DFT results

LAK on r²SCAN geometries run on cadmium-doped InAlP2 (P-4m2) containing 6.8×10²⁰ cm⁻³ of substitutional Cd_Al (6.25% of that sublattice), non-SOC calculation, ordered alloy host at its undoped r2SCAN lattice constants, periodic neutral impurity array (remark: not checked against measurements) finished: Fermi level below the valence band edge (undoped host with as many holes in rigid bands) = 0.201 eV, density of states at the Fermi level (undoped host with as many holes in rigid bands) = 7e+21 per eV per cm³
r2SCAN run on cubic aluminium antimonide [F-43m, no. 216], H interstitial at the Sb-core 30° Shockley partial dislocation, Burgers vector 1/6⟨112⟩, line along ⟨110⟩, glide plane (111), core structure: glide set, with its core atoms paired along the line, one defect per 17.5 Å of line (remark: this method missed its lab check in Si; the core shifts or is rebuilt, so it depends on the defects' spacing) finished: binding energy to the dislocation (positive if they attract, charge 0) = 0.97 eV
harmonic transition-state theory on r²SCAN+rVV10//rev-vdW-DF2 run on H loss from adsorbed cyclo[C(CH3)(SiH2)CHCHCHCH] to give adsorbed cyclo[C(CH3)(SiH)CHCHCHCH] and adsorbed H on Sc/Si-terminated ScSi(010) (axes ordered c < a < b) (remark: the same calculation in rev-vdW-DF2 missed its lab check on barriers) finished: log10 of the forward rate constant in s⁻¹ (200 °C) = 8.0, log10 of the forward rate constant in s⁻¹ (300 °C) = 8.9, log10 of the forward rate constant in s⁻¹ (400 °C) = 9.6, log10 of the backward rate constant in s⁻¹ (300 °C, per site at unit coverages) = 7.5
r²SCAN+rVV10 run on the (01-11) surface of hexagonal (P-3m1) La2O3, bare, lowest termination found (remark: not checked against measurements) finished: surface energy = 0.93 J/m²
r²SCAN+rVV10 run on α-cristobalite SiO2(101) with 4.9 single silanols per nm², reaction Al-O-H* + SiCl4 → Al-O-SiCl3* + HCl (next cycle's ligand exchange; following O-H* + AlMe3 → O-AlMe2* + CH4 and then O-AlMe2* + H2O → O-AlMe(OH)* + CH4 and then O-AlMe(OH)* + H2O → O-Al(OH)2* + CH4; the grafted Al is bonded to one O and one OH of the surface), 1.63 nm² cell (remark: the starting surface has a lower form) finished: length of the new Si-O bond in the product = 1.57 Å
r2SCAN run on hexagonal aluminium nitride [P6_3mc, no. 186], interstitial C at the threading screw (c-type) dislocation, screw dislocation, b = [0001], line parallel to b, lowest-energy core configuration found, 1 defect per 10.0 Å of dislocation length (remark: not checked against measurements) finished: transition level above the bulk valence band (+2/+1, at the core) = 1.65 eV, transition level above the bulk valence band (+1/0, at the core) = 2.18 eV, transition level above the bulk valence band (0/-2, at the core) = 2.98 eV, transition level above the bulk valence band (+2/+1, in the bulk) = 1.46 eV, transition level above the bulk valence band (+1/0, in the bulk) = 2.20 eV, transition level above the bulk valence band (0/-1, in the bulk) = 3.11 eV
r²SCAN+rVV10 run on WO3 with an amorphous structure, reaction W-O + HBr → W-Br + H-O of one molecule with one W-O bond, at one 1.7 Å bond picked for a low transition state, with the attacked W bonded to 5 O, and the leaving O to 1 W (remark: a learned potential made the glass; other bonds change too; its cells are open ones, with large voids; the attacked bond doesn't fully break) finished: zero-point correction to the reaction energy (from the free gas and the empty glass) = 0.13 eV
r2SCAN run on cubic diindium trioxide, Se substituting for O (Se_O), spin-polarized, total moment 1 μB at charge state +5 and 0 μB at charge state +4 (remark: it has rearranged away from the named sites; one charge is never the lowest (negative U); an unsure charge correction; one charge would lose its carrier to a band) finished: mass-weighted displacement ΔQ between the charge states (+5/+4) = 2.74 amu^½ Å, largest displacement of an atom between the charge states (+5/+4) = 0.17 Å
HSE06 run on baddeleyite (zirconium(IV) oxide), W substituting for Zr (W_Zr), charge +1, spin 1/2, about C1 symmetry, nucleus: Zr with 7 O at 2.04 to 2.27 Å, 3.33 Å from the atom with the most spin (remark: not checked against measurements) finished: quadrupole coupling eQVzz/h of ⁹¹Zr = -25.0 MHz, field-gradient asymmetry η = 0.42
DD-r²SCAN run on β-Ga2O3 [C2/m], S on O's site next to a vacancy of O, on the O site with 3 Ga neighbours at a mean 1.91 Å and the O site with 3 Ga neighbours at a mean 1.91 Å, net spin 1 μB at charge +1 and 0 μB at charge 0, in a metastable form at charge 0 (remark: one charge is never the lowest (negative U); one vibration describes it poorly; such values missed their lab check) finished: Huang Rhys factor (charge +1, from the geometry of charge 0) = 65, effective phonon energy (charge +1, along the +1/0 configuration coordinate) = 26 meV, Huang Rhys factor (charge 0, from the geometry of charge +1) = 49, effective phonon energy (charge 0, along the +1/0 configuration coordinate) = 23 meV
optB88-vdW//rev-vdW-DF2 run on surface step IrO(hfac)* → Ir(hfac)* + O* on Ir(100), hfac: hexafluoroacetylacetonate (remark: this method puts whole depositions too far uphill) finished: reaction energy (each species adsorbed separately) = -0.05 eV
transition-state theory on RPBE with r²SCAN+rVV10's prefactor run on single Ag adatom on clean NiAl(110) (remark: the same calculation in r2SCAN+rVV10 missed its lab check on barriers) finished: rate per path of hopping in the second easiest direction (25 °C) = 1.4e+08 s⁻¹, rate per path of hopping in the second easiest direction (100 °C) = 8.9e+08 s⁻¹, rate per path of hopping in the second easiest direction (250 °C) = 7.3e+09 s⁻¹, rate per path of hopping in the second easiest direction (400 °C) = 2.4e+10 s⁻¹
r²SCAN+rVV10//rev-vdW-DF2 run on the reaction CH3CH2OH* → CH2CH2OH* + H* on Ru(0001) precovered with 1.9 chd per nm², 1.59 nm² cell, chd: 1,3-cyclohexadiene (remark: the same calculation in rev-vdW-DF2 missed its lab check on clean surfaces' barriers) finished: activation barrier from the adsorbed reactant = 0.73 eV, reverse activation barrier from the separately adsorbed products = 0.98 eV
HSE06 run on O_i near the Al2O3/GaN(0001) interface, 3.8 Å into the amorphous Al2O3 from interface 1, the Ga face, (0001), of GaN against Al2O3, bonded to 2 Al + 1 Ga at charge 0, bonded to 2 Al + 1 Ga at charge -2 (remark: one site in one model; shallow levels aren't counted; includes a wider rearrangement of the stack; the defect moves or rebonds away from this site) finished: stable charge with the Fermi level at the VBM of GaN = 0.00 e, stable charge with the Fermi level at the CBM of GaN = -2 e
ωB97X-D3(BJ) run on the reactant complex of the gas-phase ligand exchange RhF6 + SiH3N(CH3)2 → Rh(N(CH3)2)F5 + SiH3F, quartet finished: entropy at 298 K and 1 bar relative to the separated reactants = -140.5 J/(mol K), total Hirshfeld charge on the first reactant's atoms = -0.60 e, net spin population on the first reactant's atoms = 2.02
r²SCAN+rVV10 run on amorphous Ta2O5 with 4.7 OH per nm², reaction O-H* + O-Hf(C5H5)(NMe2)2* → (O)2Hf(C5H5)(NMe2)* + HNMe2 (later ligand exchange; following O-H* + HfCp(NMe2)3 → O-Hf(C5H5)(NMe2)2* + HNMe2; the grafted Hf is bonded to one O of the surface), 1.27 nm² cell (remark: one patch of a glass that a learned potential made; the starting surface has a lower form) finished: calculated gap of the thin slab with its surface states (after the step, with any gaseous product gone) = 2.99 eV